{"formula": "diamond-cubic Ge", "sg": "Fd-3m, No. 227", "case": "N substitutional neighboring a C substitutional (NGe–CGe), at the measured lattice, charge 0, spin 1/2, about C3v symmetry, nucleus: Ge with 4 Ge at 2.45 Å, 5.78 Å from the atom with the most spin, mean of 3 alike", "xc": "HSE06 hybrid DFT", "remark": "the isotropic part lacks core polarization", "isotropic component of the germanium-73 hyperfine tensor [MHz]": -3.09, "⁷³Ge dipolar hyperfine constant T (A∥ = a_iso + 2T) [MHz]": -0.92}